DFT results

1. aluminium arsenide (#216), interstitial Cu at the core of the 30° Shockley partial dislocation with As core atoms, Burgers vector 1/6⟨112⟩, line along ⟨110⟩, glide plane (111), core structure: glide set, with its core atoms paired along the line, one defect per 16.1 Å of line: r²SCAN (remark: not checked against measurements) bulk defect level (+1/-1) above Ev 1.80 eV
2. Si (Fd-3m), Re on Si's site at the perfect screw dislocation, Burgers vector 1/2⟨110⟩, line along ⟨110⟩, core structure: glide set, reconstructed with a double period, one defect per 15.4 Å of line: r²SCAN (remark: not checked against measurements) (0/-1) transition level above the bulk valence band maximum for the defect at the dislocation core 0.24 eV, bulk defect level (0/-1) above Ev 0.21 eV